[PET-OMAD-S (machine-learned potential)] Ag1 Cu1 S4 Si1 Zn1 [I-4]: B0 = 80 GPa